Simulation summary

PET-MAD-S 1.6+D3(BJ) (machine-learned potential) predicts that Ga substituting for Al (3-fold site) in Al2NP (P3m1) (1 in 18) has a substitution energy of 1.2 eV.

rev-vdW-DF2 gives Ag substituting for Ge in GeSb2Te4 (R3m, no. 160) (on 1 of 4 sublattice sites) a substitution energy of 0.3 eV.

MACE-MPA-0 (machine-learned potential) gives Se substituting for P (site 2 of 6) in GaInP2 (Cm, no. 8) (on 1 of 18 sublattice sites) a substitution energy of 0.0 eV.

PET-OMat-S (machine-learned potential) gives Al substituting for Sn in SnSi3C4 (P-43m) (1 in 4) a substitution energy of -1.4 eV.

PET-OMat-S (machine-learned potential) gives As substituting for C (site 5 of 6) in C2SiTa (P3m1, no. 156) (on 1 of 18 sublattice sites) a substitution energy of 1.0 eV.

DFT-PBEsol gives vanadium substituting for W (next to 10 Si) in GeSi3W2 (Cmmm, no. 65) (on 1 of 8 sublattice sites) a substitution energy of -0.4 eV.

rev-vdW-DF2 gives Nb substituting for Sn in SnTe4Zr (P-3m1, no. 164) (on 1 of 4 sublattice sites) a substitution energy of -0.8 eV.

PBEsol+D3(BJ) gives K substituting for Na in rock salt FNa (Fm-3m, no. 225) (on 1 of 16 sublattice sites) a substitution energy of 0.3 eV.

PET-MAD-S 1.6 (machine-learned potential) predicts that Sn substituting for Sb (next to 2 Al and 2 Ga) in GaAl2Sb3 (Imm2) (1 in 15) has a substitution energy of 1.0 eV.

SevenNet-l3i5 (machine-learned potential) gives B substituting for C (site 4 of 5) in GeC (P3m1) (1 in 20) a substitution energy of 0.2 eV.

DFT-PBE gives C substituting for N (next to 3 Hf and 3 Ti) in HfN4TiZr2 (R3m, no. 160) (on 1 of 16 sublattice sites) a substitution energy of 1.3 eV.

DFT-PBE gives Zn substituting for Cu in CuInO2 (C2/m) (under +0.75% of biaxial strain in the (11-20) plane, 1 in 9) (remark: doubtful: it includes the strain energy of another functional's geometry) a substitution energy of -0.4 eV.

DFT-PBEsol gives P substituting for O in rutile TiO2 (P42/mnm) (1 in 16) a substitution energy of 7.0 eV.

vdW-DF-cx gives Ti substituting for In in Ba3F2In2O5 (I4/mmm, no. 139) (on 1 of 4 sublattice sites) (remark: doubtful: it includes the strain energy of another functional's geometry) a substitution energy of -4.2 eV.

PET-OMat-S+D3(BJ) (machine-learned potential) predicts that Bi substituting for Te in Mo2S3Te (P3m1) (1 in 4) has a substitution energy of 0.8 eV.

DFT-PBE predicts that Se substituting for As in AlAsInP (R3m, no. 160) (on 1 of 7 sublattice sites) (remark: doubtful: it includes the strain energy of another functional's geometry) has a substitution energy of 0.4 eV.

SevenNet-0 (machine-learned potential) gives F substituting for O (site 1 of 8) in O2Si (P1, no. 1) (on 1 of 16 sublattice sites) a substitution energy of 2.2 eV.

DFT-PBE gives N substituting for O (next to 2 Ti) in Ba3TaTi2O9 (P-3m1) (1 in 18) a substitution energy of 3.2 eV.

PET-MAD-S 1.6 (machine-learned potential) predicts that Pt substituting for Pd in PdAs2 (C2/c) (1 in 18) has a substitution energy of -0.3 eV.

DFT (LDA) gives In substituting for Si (site 2 of 2) in GeO8Si3 (Cmmm, no. 65) (on 1 of 6 sublattice sites) (remark: doubtful: it includes the strain energy of another functional's geometry) a substitution energy of 7.0 eV.

DFT-r2SCAN gives Te substituting for As (site 2 of 3) in AlAs3Ga5P3 (Pm, no. 6) (on 1 of 6 sublattice sites) (remark: doubtful) a substitution energy of 1.4 eV.

DFT-r2SCAN predicts that Si substituting for Bi in YPtBi (F-43m) (1 in 8) has a substitution energy of 0.5 eV.

DFT-r2SCAN gives Tl substituting for Sn in Pb3S4Sn (P4/mmm, no. 123) (on 1 of 4 sublattice sites) a substitution energy of 0.0 eV.

RPBE gives Pb substituting for Ca in Ca2H4Ni (Cmmm, no. 65) (on 1 of 8 sublattice sites) (remark: doubtful: it includes the strain energy of another functional's geometry) a substitution energy of 1.3 eV.